compound & symmetry & system & method & σ(E_ads) of CO from the BEEF-vdW ensemble [eV] \\
\hline
ZrTa2Si2C2 & R-3m & (0001) surface, slab: large & the study of adsorption in BEEF-vdW (on RPBE's structures) & 0.26 \\
CsRuIr2As3 & C2/m & (010) surface & the study of adsorption in BEEF-vdW (on RPBE's structures) & 0.19 \\
ZrTa2Al2C2(0001) surface & R-3m & slab: large & the study of adsorption in BEEF-vdW (on RPBE's structures) & 0.38 \\
Nb3P2N2(0001) surface & P-6m2 & slab: large & the study of adsorption in BEEF-vdW (on RPBE's structures) & 0.32 \\
ZrTaC2(10-14) surface & R-3m & - & the study of adsorption in BEEF-vdW (on RPBE's structures) & 0.14 \\